First-principles data

ωB97X-D3(BJ) gives the transition state of the gas-phase protolysis VCl4 + N2H4 → V(NH2NH)Cl3 + HCl (doublet path) a V-Cl distance (breaking bond) of 3.68 Å, a V-Cl Mayer bond order (breaking bond) of 0.06, a H-N distance (breaking bond) of 1.15 Å, a H-N Mayer bond order (breaking bond) of 0.61, a r_V–N (forming bond) of 1.97 Å and a MBO of the forming V–N bond of 1.36.